crystal	symmetry	system	functional	remark	result
In2GaS4	P3m1	sheet, 2 layers	LDA	-	cleavage energy 0.3 J/m2
Ta2WCN2	Pm	-	LAK	-	calculated band gap 0.0 eV
MnZnS2(110) surface	P4/mmm	4.9 Å film	LDA	-	surface energy 0.5 J/m2
Na3I2Br(11-20) surface	P-6m2	8.6 Å film	PBE+D3(BJ)	-	calculated band gap 3.9 eV
NiCu(110) surface	C2/m	9.5 Å film	PBEsol	-	work function 4.5 eV
CoPtNi(010) surface	Imm2	5.4 Å film	vdW-DF-cx	-	net moment 1.0 μB/atom
Ga5AlN6(10-10) surface	P31m	9.5 Å film	r2SCAN	-	electron affinity 3.7 eV
Ga4AlP5(100) surface	Imm2	7.8 Å film	r2SCAN	-	surface energy 0.9 J/m2
FeCo3PtNi3	Pmm2	-	MACE-MPA-0 (machine-learned potential)	-	energy of formation 0.0 eV/atom
HfZrTiN3	P3m1	neutral nitrogen-site vacancy (VN) (next to 3 Ti and 3 Zr), 24-atom cell, from the pure elements	PET-OMat-S (machine-learned potential)	-	defect formation energy 3.0 eV
InGaAl2O6	R3	-	PBE+D3	-	mean electron mass 0.30 m_e
Al2GaNb3N8	Pm	-	PBE	-	volume 14 Å³/atom
Cs2SnGeBrCl5	Pmmm	-	PBEsol	-	mean distance from Cl to its 2 nearest neighbours 2.697 Å
PbI2	P63mc	sheet, 4 layers	HSE06@PBE	-	ionization energy 6.5 eV
SnSiO4(100) surface	P21	4.6 Å film	PBE	-	ionization energy 8.0 eV
GeBiSbTe4	Cm	sheet, 1 layer	PBE+rVV10L	doubtful	electron affinity 4.9 eV
In3NAs2(11-20) surface	P3m1	8.0 Å film	LDA	-	surface energy 0.4 J/m2
GaN	-	(10-10) film, about 14 Å thick, with In for the outermost Ga	HSE06@PBE	-	electron affinity 4.0 eV
InGaS2(100) surface	Pmn21	5.7 Å film	HSEsol	-	electron affinity 5.0 eV
GaAl3As4	Amm2	-	r2SCAN	-	energy of formation -0.6 eV/atom
NaAg2In3S6	C2/m	-	PBEsol	-	energy of formation -0.6 eV/atom
beta-NaFeO2-type LiInSe2	-	neutral antisite lithium on the indium sublattice (LiIn), 32-atom cell	PBE	-	mean outward shift of the defect site's first shell of neighbours -0.049 Å; largest shift of a host atom 0.078 Å
PtSeTe(11-20) surface	P3m1	9.8 Å film	PBE	-	surface energy 0.7 J/m2
SnPt2Se6	C2/m	sheet, 1 layer	rev-vdW-DF2	-	ionization energy 5.5 eV